DFT results

Q: What does harmonic transition-state theory on optB88-vdW//rev-vdW-DF2 give for the bond-breaking step (CH3)2NNH2* → CH3N(CH2)NH2* + hydrogen adatom on ruthenium (0001) with a preadsorbed CH2CHCHCH2 density of 2.0 nm⁻² (in-plane cell area 1.02 nm²) (remark: the same calculation in rev-vdW-DF2 missed its lab check on clean surfaces' barriers; may be too fast, as any rise to the separated fragments isn't counted)?
A: The log10 of the forward rate constant in s⁻¹ (200 °C) is 6.6, the log10 of the forward rate constant in s⁻¹ (300 °C) is 7.6 and the log10 of the forward rate constant in s⁻¹ (400 °C) is 8.4.

Task: estimate the ωB97X-D3(BJ) result for AlCl3 + Si2Cl6 → Al(SiCl3)Cl2 + SiCl4 (silylation, gas phase).
Answer: reaction entropy at 298 K and 1 bar 9.6 J/(mol K) and zero-point contribution to the reaction enthalpy -0.1 kJ/mol